formula, theory, valence band offset of the first layer with respect to the second layer [eV], calculated band gap of the first layer [eV], calculated band gap of the second layer [eV]
BaTiO3/La0.5Y0.5ScO3 on BaTiO3(001), a dielectric-dependent hybrid + SOC, 0.315, 3.187, 6.317
Ga0.375Al0.625As/Ge heterojunction grown on GaAs(110), HSE06 + SOC, -0.996, 1.952, 0.711
Si0.0625Ge0.9375/Cd0.0625Mg0.9375S on Ge(110), HSE06 + SOC, 3.074, 0.740, 4.264
Ge/Cd0.6875Zn0.3125S heterojunction grown on Ge(110), HSE06 + SOC, 1.964, 0.716, 2.363